With DFT-PBEsol, we obtain for a CuInP2S6-type monolayer of CuGaP2S6 in its polar form (the polar form is taken with its dipole pointing up, doped by two symmetric gates, carriers at 300 K, atoms held fixed) (remark: not checked against measurements; rough if the carriers fill a light pocket) a Fermi energy minus valence-band-edge energy at a sheet hole density of 10×10¹³ cm⁻² of -96 meV, a Fermi energy minus valence-band-edge energy at a sheet hole density of 3×10¹³ cm⁻² of -23 meV, a Fermi energy minus valence-band-edge energy at a sheet hole density of 1×10¹³ cm⁻² of 17 meV, a Fermi energy measured from the conduction band edge at a sheet electron density of 1×10¹³ cm⁻² of 78 meV and a Fermi energy measured from the conduction band edge at a sheet electron density of 3×10¹³ cm⁻² of 204 meV.